Computed values

Q: What does r2SCAN+rVV10 with HSE06 band edges give for Ag(110) on top of MnTe(0001) (remark: this method failed a lab check: a barrier's change between two metals on one substrate)?
A: The electron Schottky barrier is 0.946 eV and the hole Schottky barrier is 0.119 eV.

Task: estimate the r2SCAN+rVV10 result for P63mc AlN(10-10) on R-3c AlF3(01-12).
Answer: work of separation 1.31 J/m², smallest cross-interface atomic separation 1.74 Å and interface dipole potential step ΔV -2.42 eV

Task: estimate the r2SCAN+rVV10 with HSE06 band edges result for a Sc<sub>2</sub>O<sub>2</sub>S(0001)/RbNdSe<sub>2</sub>(10-14) heterostructure (remark: 4f levels left out).
Answer: E<sub>v</sub>(Sc<sub>2</sub>O<sub>2</sub>S) - E<sub>v</sub>(RbNdSe<sub>2</sub>) -0.689 eV and E<sub>c</sub>(Sc<sub>2</sub>O<sub>2</sub>S) - E<sub>c</sub>(RbNdSe<sub>2</sub>) 0.0452 eV

Task: estimate the r2SCAN meta-GGA result for CoNi<sub>2</sub> in Cmcm, #63.
Answer: volume per atom 10.6 Å³ per atom